Simulation summary

| Crystal | System | Theory | Density of states within about 0.2 eV of the Fermi energy [states/eV per atom] | Spin polarization P close to the Fermi level [%] | Maximum atom-resolved spin moment [μB] |
|---|---|---|---|---|---|
| HfZrVSe6 | isolated sheet, under an in-plane biaxial strain of +1% | PW91 | 0.643 | 35.87 | 1.747 |